First-principles data

When gas-phase TeH⁺ production via e⁻ + TeH(NCO) → TeH⁺ + NCO + 2e⁻ is calculated with B2GP-PLYP-D3(BJ)//ωB97X-D3(BJ) (remark: not checked against measurements), the thermochemical threshold energy at 0 K is 11.48 eV.
We ran CCSD(T)//ωB97X-D3(BJ) on the gas-phase ion-pair formation e⁻ + TaOF → TaO⁺ + F⁻ + e⁻ (remark: not checked against measurements) and found that its thermochemical threshold energy at 0 K is 10.50 eV.
When the gas-phase ion-pair formation e⁻ + tBuSH → (CH3)2CSH⁺ + CH3⁻ + e⁻ (parent molecule: tert-butanethiol) is calculated with CCSD(T)//ωB97X-D3(BJ) (remark: not checked against measurements), the thermochemical threshold energy at 0 K is 9.96 eV.
We ran ωB97M-V//ωB97X-D3(BJ) on the gas-phase dissociative ionization e⁻ + AlMe2(PH3) → AlMe(PH3)⁺ + CH3 + 2 e⁻ (remark: not checked against measurements) and found that its thermochemical threshold energy at 0 K is 8.75 eV.
We ran ωB97M-V//ωB97X-D3(BJ) on the reaction TiClI(g) + e⁻ → TiCl(g) + I⁻(g) (remark: not checked against measurements) and found that its thermochemical threshold energy at 0 K is 0.59 eV.
We ran PBE0-D3(BJ)//ωB97X-D3(BJ) on the fragmentation of an isolated Mo(CO)2(NO) molecule into Mo(CO)2⁻ and NO upon electron attachment (remark: not checked against measurements) and found that its thermochemical threshold energy at 0 K is 1.56 eV.
We ran B2GP-PLYP-D3(BJ)//ωB97X-D3(BJ) on the gas-phase dissociative electron attachment e⁻ + ZrCl4(SMe2) → ZrCl3(SMe2)⁻ + Cl (remark: not checked against measurements; a ground state's spin is unsure) and found that its thermochemical threshold energy at 0 K is 3.95 eV.
We ran r2SCAN-D4//ωB97X-D3(BJ) on the gas-phase dissociative electron attachment e⁻ + SnMe(NMe2)2 → Sn(NMe2)2 + CH3⁻ (remark: not checked against measurements) and found that its thermochemical threshold energy at 0 K is 1.05 eV.
When the gas-phase dissociative ionization e⁻ + WO(OMe) → WO⁺ + OCH3 + 2 e⁻ is calculated with r2SCAN-D4//ωB97X-D3(BJ) (remark: not checked against measurements), the thermochemical threshold energy at 0 K is 12.30 eV.
When the gas-phase ion-pair formation e⁻ + hmds → (CH3)2SiNSi(CH3)3⁺ + CH3⁻ + e⁻ (parent molecule: bis(trimethylsilyl)aminyl radical) is calculated with B2GP-PLYP-D3(BJ)//ωB97X-D3(BJ) (remark: not checked against measurements), the thermochemical threshold energy at 0 K is 9.33 eV.
When the reaction PdF2(g) + e⁻ → PdF(g) + F⁻(g) is calculated with CCSD(T)//ωB97X-D3(BJ) (remark: not checked against measurements; a ground state's spin is unsure), the thermochemical threshold energy at 0 K is -0.29 eV.
We ran ωB97M-V//ωB97X-D3(BJ) on the gas-phase electron-impact dissociative ionization CoI(CO) + e⁻ → CO⁺ + CoI + 2e⁻ (remark: not checked against measurements) and found that its thermochemical threshold energy at 0 K is 15.75 eV.